[PBEsol] wurtzite InN (P63mc), vacancy on In's site, charge -3 (remark: a lower structure may have been missed; this charge state may not be the stable one): vacancy–N distance (3 nearest N atoms) = 2.25 Å, distance of the 4th nearest nitrogen atom from the vacant lattice site = 2.85 Å
[HSE06] aluminum nitride (AlN), vacancy on the Al sublattice, charge -3 (remark: a lower structure may have been missed; this charge state may not be the stable one): vacancy–N distance (3 nearest N atoms) = 2.07 Å, distance of the 4th nearest nitrogen atom from the vacant lattice site = 2.23 Å